Q: What does CHGNet 0.3.0 (machine-learned potential) give for hexagonal CsCdBr3 (+5.4% shear, axes [11-20] and [1-100])?
A: The energy relative to the unstrained cell is 1.241 meV/atom and the shear stress is 0.211 GPa.

Q: What does GFN1-xTB (tight binding) give for SiSn (space group Cm) (-1.5% biaxial strain in the (001) plane)?
A: The energy relative to the unstrained cell is 1.801 meV/atom and the mean in-plane stress, positive in tension is -0.219 GPa.